Calculated properties

CaNa₂GeCl₆ in R3 (biaxially strained by -2.25% in the (0001) plane) was studied in LDA, where its mean electronic dielectric constant ε∞ equals 3.386, its n_avg (long-wavelength limit, mean over directions) equals 1.840 and its signed birefringence (nε − nω) equals 0.024. Within PBEsol, Cd₂As₂O₇ in C2/c is found to have a mean electronic dielectric constant ε∞ of 3.854 and a n_avg (long-wavelength limit, mean over directions) of 1.963. Cs2AgCl7 in I4/mmm was studied in PBEsol (remark: doubtful), where its mean electronic dielectric constant ε∞ equals 5.897 and its n_avg (long-wavelength limit, mean over directions) equals 2.429. BiLaO₂Se in I4mm was studied in PBEsol, where its mean electronic dielectric constant ε∞ equals 8.979 and its n_avg (long-wavelength limit, mean over directions) equals 2.997. Within PBEsol, Al7P4Sb3 in R3 is found to have a mean electronic dielectric constant ε∞ of 10.27 and a n_avg (long-wavelength limit, mean over directions) of 3.205. Within PBEsol, ZnPb₃S₄ in Amm2 (remark: doubtful) is found to have a mean electronic dielectric constant ε∞ of 14.77 and a n_avg (long-wavelength limit, mean over directions) of 3.843. AlCd₂AuS₄ in I4̄2m was studied in PBEsol (remark: doubtful), where its mean electronic dielectric constant ε∞ equals 7.372 and its n_avg (long-wavelength limit, mean over directions) equals 2.715. Bi₂Cu₂O₂SSe in P4mm was studied in PBEsol+D3(BJ) (remark: doubtful), where its mean electronic dielectric constant ε∞ equals 13.59 and its n_avg (long-wavelength limit, mean over directions) equals 3.686. Cu₂BaGeS₄ in P3₁21 (under 3 GPa) was studied in PBEsol (remark: doubtful), where its mean electronic dielectric constant ε∞ equals 8.361 and its n_avg (long-wavelength limit, mean over directions) equals 2.892. Within r2SCAN, Li2TiN2 in P-3m1 (remark: doubtful) is found to have a mean electronic dielectric constant ε∞ of 8.826 and a n_avg (long-wavelength limit, mean over directions) of 2.971. PbN₃Cl in P2₁/m (under uniaxial strain of +1.6% in the [001] direction) was studied in SG4, where its mean electronic dielectric constant ε∞ equals 5.266 and its n_avg (long-wavelength limit, mean over directions) equals 2.295. AgGaSe2O8 in C2/m was studied in HLE16, where its mean electronic dielectric constant ε∞ equals 2.897 and its n_avg (long-wavelength limit, mean over directions) equals 1.702. normal spinel Al₂MgO₄ was studied in PBEsol, where its mean electronic dielectric constant ε∞ equals 3.084, its n_avg (long-wavelength limit, mean over directions) equals 1.756 and its signed birefringence (nε − nω) equals 0.000. Experiment gives it an electronic permittivity of 2.96 (square of refractive index) and a refractive index of 1.72 (cubic spinel, ceramic). ordered Mg₀.₂₅Zn₀.₇₅S in P4̄3m was studied in r2SCAN, where its mean electronic dielectric constant ε∞ equals 4.967, its n_avg (long-wavelength limit, mean over directions) equals 2.229 and its signed birefringence (nε − nω) equals 0.000. Within LDA, ilmenite-type SnCaO₃ is found to have a mean electronic dielectric constant ε∞ of 3.860, a n_avg (long-wavelength limit, mean over directions) of 1.965 and a signed birefringence (nε − nω) of -0.088. BaFrF₃ in R3c was studied in PBEsol, where its mean electronic dielectric constant ε∞ equals 2.403, its n_avg (long-wavelength limit, mean over directions) equals 1.550 and its signed birefringence (nε − nω) equals -0.010.